formula  system  method  remark  ΔE_ads (negative means binding) [eV]
PH3 adsorbed on OH-terminated amorphous SiO2 (4.1 OH nm⁻²)  not dissociated, surface concentration 0.69E14 cm-2  r2SCAN+rVV10  this method missed its lab check; one small patch, and a learned potential made the glass; the surface is metastable, as it has a lower form  -0.48